First-principles data

At the rev-vdW-DF2 level, BO* dissociation to B* and O* on the Co/Si-terminated CoSi(100) surface (remark: this method missed its lab check) shows an activation energy from the adsorbed reactant of 1.63 eV.